First-principles data

## clean (100) face of silicon with p(2×2)-ordered buckled dimers, band of the rock of CH3 bonded to N (mixed with the rock of CH3 bonded to C; the lower in wavenumber of 2 such; 7 modes per cell) at the reacting site after the step Hf(NEtMe)4 → Hf(NEtMe)3* + NEtMe*, 1.2 nm² cell
PBEsol results
remark: not checked against measurements; the product may have lower forms; rough, from few k-points
absolute IR intensity A per cell (E ∥ surface, both directions summed): 210 km/mol